DFT results

Compound	System	Method	Remark	Result
unmodified tungsten (110)	ordered monolayer of the carboxylic acid C19H38O2 (R-COOH → RCOO* + ½ H2, R = octadecyl), 4.72 molecules per nm², 1 per cell	rev-vdW-DF2	a carboxylate has bent over, and binds through its carbon too	average number of bonds to the surface 6 per molecule; mean molecule–substrate carbon–tungsten bond distance 2.46 Å
bare rutile TiO2(110)	ordered monolayer of the phosphonic acid C2H7O3P (R-PO(OH)2 → RPO3H* + H*, R = ethyl, H* on a surface anion), 5.23 molecules per nm², 2 per cell	rev-vdW-DF2	sensitive to the slab's thickness; not every molecule is bonded to the surface; a proton has passed between the heads, so the equation gives their average form	average number of bonds to the surface 1 per molecule; mean molecule–substrate oxygen–titanium bond distance 1.95 Å
unmodified palladium (111)	ordered monolayer of the carboxylic acid C7H6O2 (R-COOH → RCOO* + ½ H2, R = phenyl), 3.81 molecules per nm², 2 per cell	rev-vdW-DF2	r2SCAN+rVV10's magnetism here may be an artefact	average number of bonds to the surface 2 per molecule; mean molecule–substrate oxygen–palladium bond distance 2.09 Å
bare hexagonal La2O3(0001)	ordered monolayer of C6H6O (R-OH → RO* + H*, R = phenyl, H* on a surface anion), 4.99 molecules per nm², 2 per cell	rev-vdW-DF2	includes a rearrangement of the surface	average number of bonds to the surface 4 per molecule; mean molecule–substrate oxygen–lanthanum bond distance 2.63 Å; mean molecule–substrate carbon–lanthanum bond distance 3.08 Å
unmodified rhodium (111)	ordered monolayer of the phosphonic acid C6H7O3P (R-PO(OH)2 → RPO3* + H2, R = phenyl), 3.22 molecules per nm², 1 per cell	rev-vdW-DF2	-	average number of bonds to the surface 3 per molecule; mean molecule–substrate oxygen–rhodium bond distance 2.04 Å
clean monoclinic HfO2(001)	ordered monolayer of the thiol C7H8S (R-SH → RS* + H*, R = benzyl, H* on a surface anion), 2.53 molecules per nm², 2 per cell	rev-vdW-DF2	includes a rearrangement of the surface	average number of bonds to the surface 1 per molecule; mean molecule–substrate sulfur–hafnium bond distance 2.50 Å
unmodified silver (111)	ordered monolayer of the thiol C7H8S (R-SH → RS* + ½ H2, R = benzyl), 3.97 molecules per nm², 2 per cell	rev-vdW-DF2	without the metal adatoms that real thiolates bind	average number of bonds to the surface 2.5 per molecule; mean molecule–substrate sulfur–silver bond distance 2.63 Å
bare α-Al2O3(1-102)	ordered monolayer of the carboxylic acid C7H6O2 (R-COOH → RCOO* + H*, R = phenyl, H* on a surface anion), 2.74 molecules per nm², 2 per cell	rev-vdW-DF2	-	average number of bonds to the surface 2 per molecule; mean molecule–substrate oxygen–aluminum bond distance 1.91 Å
uncoated beta-Ga2O3(010)	ordered monolayer of the phosphonic acid C6H7O3P (R-PO(OH)2 → RPO3H* + H*, R = phenyl, H* on a surface anion), 4.37 molecules per nm², 3 per cell	rev-vdW-DF2	protons moved, so the layer isn't quite the equation's product	average number of bonds to the surface 1.33 per molecule; mean molecule–substrate oxygen–gallium bond distance 1.90 Å
unmodified ruthenium (0001)	ordered monolayer of the carboxylic acid C7HF5O2 (R-COOH → RCOO* + ½ H2, R = pentafluorophenyl), 3.17 molecules per nm², 2 per cell	rev-vdW-DF2	-	average number of bonds to the surface 2 per molecule; mean molecule–substrate oxygen–ruthenium bond distance 2.09 Å
unmodified iridium (111)	ordered monolayer of the phosphonic acid C6H7O3P (R-PO(OH)2 → RPO3* + H2, R = phenyl), 4.49 molecules per nm², 2 per cell	rev-vdW-DF2	-	average number of bonds to the surface 3 per molecule; mean molecule–substrate oxygen–iridium bond distance 2.06 Å
adsorbate-free wurtzite-structure ZnO(10-10)	ordered monolayer of the carboxylic acid C7HF5O2 (R-COOH → RCOO* + H*, R = pentafluorophenyl, H* on a surface anion), 3.98 molecules per nm², 2 per cell	rev-vdW-DF2	-	average number of bonds to the surface 1.5 per molecule; mean molecule–substrate oxygen–zinc bond distance 1.97 Å
bare WC(0001), ending in W	ordered monolayer of the phosphonic acid C6H7O3P (R-PO(OH)2 → RPO3H* + ½ H2, R = phenyl), 3.9 molecules per nm², 2 per cell	rev-vdW-DF2	-	average number of bonds to the surface 3 per molecule; mean molecule–substrate oxygen–tungsten bond distance 2.25 Å
bare (10-10) surface of GaN	ordered monolayer of the carboxylic acid C13H10O2 (R-COOH → RCOO* + H*, R = biphenyl-4-yl, H* on a surface anion), 4.06 molecules per nm², 2 per cell	rev-vdW-DF2	-	average number of bonds to the surface 1.5 per molecule; mean molecule–substrate oxygen–gallium bond distance 1.95 Å